ordered Mo0.5W0.5B4 (No. 2); r2SCAN meta-GGA; N(E) within ~0.4 eV of EF 0.091 states/eV per atom
InGaSbAs (R3m), Pb substituting for In, 1 in 7; DFT (PBEsol) (remark: doubtful); N(E) within ~0.4 eV of EF 0.201 states/eV per atom
HfZr (P-6m2), (11-20) surface, 9.7 Å film; DFT (PBEsol) (remark: doubtful); N(E) within ~0.2 eV of EF 0.919 states/eV per atom
ordered Si0.5Ge0.25Sn0.25 (No. 25), neutral tin on the silicon site (next to 2 Si and 2 Sn), +2% biaxial strain in the (001) plane ({001} in the parent tetragonal cell), 32-atom supercell, referenced to the pure elements; PET-OMAD-S (machine-learned potential); formation energy 0.08 eV
2H-MoSe2 (No. 194); r2SCAN meta-GGA; calculated widest gap in the density of states around EF 0.845 eV; calculated energy gap between occupied and unoccupied states 0.845 eV; vs experiment: band gap 1.1 eV (2H, bulk, indirect)
NbWSe2Te2 (No. 156); rev-vdW-DF2; N(E) within ~0.4 eV of EF 0.466 states/eV per atom
TaNb3N4 (Pmm2), Sb substituting for Nb (site 3 of 3), 16.7% Sb; DFT-LDA; unit cell dimension a 2.938 Å; lattice parameter b 5.776 Å; unit-cell parameter c 5.091 Å; doped-site bond distance d_avg, averaged over the 6 nearest neighbours 2.352 Å; change in average atomic volume 2.838 %
α-CsReO4 (001) surface, thickness t = 14.7 Å; DFT-LDA; CBM depth below vacuum 3.52 eV
Zr3TaTe8 (No. 10); PBE+D3(BJ); average volume per atom 27.2 Å3/atom
AlSb (I-4m2); DFT (PBE); calculated VBM–CBM gap 1.22 eV; vs experiment: AlSb (zincblende, F-43m): band gap 1.6 eV (0 K)
LiZn5 (P-62m); PET-MAD-S 1.6 (machine-learned potential); Debye temperature derived from elastic moduli 345.3 K
TlGa3Ge4Te4 (Cm), sheet, 1 layer; PBE+D3(BJ); electron effective mass 0.05 mₑ
Ti2NbMoN4 (No. 164); DFT (PBEsol); N(E) within ~0.4 eV of EF 0.570 states/eV per atom
ordered PdSi0.75Ge0.25 (No. 146); PET-OMAD-S (machine-learned potential); ΔEf -0.46 eV/atom
HfSnO4 (Cmmm), (100) surface, 13.4 Å film; LAK (remark: doubtful: it includes the strain energy of another functional's geometry); surface energy 1.19 J/m^2
MoWPt4NiSi5 (No. 6); DFT (PBEsol); N(E) within ~0.4 eV of EF 0.438 states/eV per atom; enthalpy of mixing ΔH_mix from the Pm end members Mo2Pt4NiSi5 and W2Pt4NiSi5 -4.260 meV atom⁻¹